Simulation summary

Zr5Al3N (No. 193), C_N, on 1 of 4 sublattice sites; PBEsol; substitution energy E_sub: 2.09 eV
MoAl5 (No. 167), As_Al (next to 9 Al and 3 Mo), on 1 of 40 sublattice sites; HSE06; substitution energy E_sub: 1.15 eV